{"compound": "CoY3", "space_group": "#62", "system": "(010)-oriented surface", "method": "RPBE", "remark": "on (010), O next to Y, H to Co and Y", "DFT-RPBE energy of side-by-side H2O dissociation products [eV]": -2.52}
{"compound": "Ti4C3N", "space_group": "Pm-3m", "system": "(100) surface", "method": "RPBE", "remark": "on the Ti2CN side of (100), O next to Ti, H to C", "DFT-RPBE energy of side-by-side H2O dissociation products [eV]": -0.26}